We ran RPBE//rev-vdW-DF2 on the reaction Me-amd* + CH3CH2OH* → HMe-amd* + CH3CH2O* on Ni(111) (HMe-amd: N,N'-dimethylacetamidine, Me-amd: N,N'-dimethylacetamidinate) and found that its activation barrier from the separately adsorbed reactants is 0.68 eV.
We ran PBEsol on a random distribution of F on the Ru sublattice of intermetallic RuAl in #221 (2.8 per 100 lattice sites, or 6% of the Ru sites) (remark: many defects may have changed form on relaxing) and found that its shortest distance from F to the nearest F is 2.30 Å, its shortest distance from F to the nearest Ru is 2.33 Å, its shortest distance from F to the nearest Al is 1.90 Å, its shortest distance from Ru to the nearest Ru is 2.84 Å, its shortest distance from Ru to the nearest Al is 2.50 Å and its shortest distance from Al to the nearest Al is 2.79 Å.